First-principles data

Compound, Case, Theory, dTS(C–H) of the bond cleaved in the reaction [Å], Lower bound on the saddle-point imaginary frequency [cm-1], ΔZPE‡ relative to the separated reactants [eV]
Ru(0001) (clean surface), "reaction hexyne → C6H9* + H* (by C-H scission; hexyne = 3-hexyne), 1.01 nm² cell", r²SCAN+rVV10, 1.59, 946, -0.19